Simulation summary

When In3Pd4Hf in I4/mmm is calculated with r²SCAN, the bulk modulus is 141 GPa. When TaCl4 in C2/m is calculated with r2SCAN+rVV10, the bulk modulus is 20 GPa. When FeNi2Al3 in P4/mmm is calculated with r²SCAN, the bulk modulus is 158 GPa. When AlAg3La2 in Cm is calculated with r²SCAN, the bulk modulus is 63 GPa.